Computed values

the reaction Ti(CH3)Cl3* → Ti(CH2)Cl3* + H* on Si-terminated C54-TiSi2(111) precovered with 10.3 Cl per nm², 1.36 nm² cell; harmonic transition-state theory on RPBE//rev-vdW-DF2 (remark: the layer has a lower arrangement that the search missed; the surface itself rearranges; counts from the reactant's rearranged layer; the top may be too high, as its layer is in a higher form than the reactant's; may include a further rebuilding of the surface; may be too fast, as any rise to the separated fragments isn't counted); log10 of the reactive sticking coefficient at 300 °C, neglecting site blocking by the layer -29.2
gas-phase electron-impact dissociative ionization of Sc(tBu)Cl2 to ScCl2 + tBu⁺ + 2 e⁻; CCSD(T)//ωB97X-D3(BJ) (remark: not checked against measurements); 0 K thermochemical threshold energy 9.86 eV
Mn monomer on Pd(100); DFT (PBEsol); distance to the closest Pd atom at the energetically most favorable site 2.47 Å; perpendicular height over the clean surface's highest atom, in the most favorable site 1.51 Å; q_Bader at the most stable adsorption site 0.71 e; absolute Hirshfeld spin moment of the adatom at its most stable site 4.28 μ_B
surface-hydroxylated m-ZrO2(-111) (4.5 OH_br/nm²), C atom (in C4H13HfN2O; bonded to 3 H and N; one of 4 alike) of the adsorbed product of the step O-Hf(NMe2)3* + H2O → O-Hf(NMe2)2(OH)* + HNMe2 (earlier: Hf(NMe2)4 binds at O-H and loses NMe2 as HNMe2), at a coverage of 0.75/nm²; r2SCAN ΔSCF on r2SCAN+rVV10 geometries (remark: its lab check passed, but had no case like this; the product may have lower forms); C 1s binding energy (referenced to the vacuum level of the adsorbate-free surface, calibrated to one measured line) 290.07 eV
cation-codoped polar orthorhombic HfO2 containing Ca (6.25% of cation sites) and Nb (12.5% of cation sites), stress-free, one Hf26Nb4Ca2O64 SQS, homogeneous ferroelectric reversal along the tetragonal-mediated path; r2SCAN+rVV10 (remark: not checked against measurements; the tetragonal structure is distorted); transition-state energy for polarization switching, relative to the initial polar state 60.5 meV per formula unit; energy difference between the reversed and initial states at fixed dopant positions -17.5 meV per formula unit; ½ΔP on switching, c-axis component 52.8 μC/cm²
hexagonal La2O3 in No. 164, N-on-O substitution, N↑ − N↓ equivalent to 1 μB at q = +6 and 0 μB at q = +5, higher-lying local minimum at q = +5; HISS (remark: it has rearranged away from the named sites; one charge is never the lowest (negative U); an unsure charge correction; the host also self-traps holes; such values missed their lab check); vertical optical transition energy for hole ionization at q = +6 2.76 eV
amorphous In-Ga-Zn oxide (In:Ga:Zn = 1:2:1), Ga atom (bonded to 5 O; 3.85 Å from the defect) at an O vacancy holding one H (charge +1; as H on metal; the missing O was bonded to 1 In and 2 Ga; nearest metals Ga at 1.8 Å, Ga at 2.2 Å, In at 3.3 Å, In at 3.4 Å and Ga at 3.5 Å); LAK on r2SCAN geometries (remark: such values missed their lab check; a learned potential made the glass; the sign means little, as η is near 1); C_Q (e²qQ/h) of ⁷¹Ga 22.1 MHz
amorphous In-Ga oxide (In:Ga = 1:2), O atom (bonded to 1 In and 2 Ga; 3.59 Å from the defect) at interstitial H (charge -1; as a hydroxyl; nearest metals Ga at 2.3 Å, Ga at 2.4 Å, Ga at 2.6 Å, Ga at 3.0 Å and In at 3.3 Å); HSE06 on r2SCAN geometries (remark: such values missed their lab check; a learned potential made the glass; metals trap two of the electrons, and in HSE06 such forms are almost never as stable as charge +1); ¹⁷O QCC (C_Q) 5.74 MHz
Ru(tmm)(CO)3 adsorbed on Al-terminated RuAl(100) precovered with 5.0 C2H5 per nm², 1.61 nm² cell, tmm: trimethylenemethane; rev-vdW-DF2 (remark: this method missed its lab check on clean surfaces; it binds differently on the clean surface); change in adsorption energy relative to the clean surface (positive = weaker binding) 1.18 eV
hydrogen-terminated germanium (110) with one Ge-H bond per top-layer atom, etch step (*Ge)(*GeH)GeCl2 → the surface without it + GeCl2(g) (GeCl2 leaving; once the site has reacted with 1 HCl), 1.36 nm² slab model; HSE06-D3(BJ)//r2SCAN+rVV10 with a ωB97M-V cluster correction (remark: r2SCAN+rVV10 missed its lab check on desorption); ΔEr (final state: separated products) 0.91 eV; desorption energy of the gas-phase product 0.55 eV
cleavage of the Ge–O bond of Ge(OH)3-OH by HF in the presence of H3O⁺ in water, with 3 extra water molecules treated explicitly, 1 mol L⁻¹ preassembled etchant, via an associative pathway; PBE0-D3(BJ)/SMD//B3LYP-D4 (remark: this method missed its lab check; the change with temperature is unreliable); log10 of the Eyring rate constant per bond (s⁻¹) at 80 °C and 1 M preassociated etchant 5.9
cubic BN in No. 216, vacancy-assisted diffusion of substitutional Hf on B sites, path: the lowest for long-range travel, charge -2; DFT (r2SCAN) (remark: not checked against measurements); ΔP_min, lowest principal value of the transition-state elastic dipole tensor less the orientational average of the ground-state one (P > 0 for expansion) -23.5 eV; middle principal value of the elastic dipole difference between the transition state and the orientational average of the ground state, positive for expansion 5.9 eV; ΔP_max, largest principal elastic dipole of the transition state after subtracting the orientation-averaged ground-state dipole (positive for dilatation of the crystal) 26.1 eV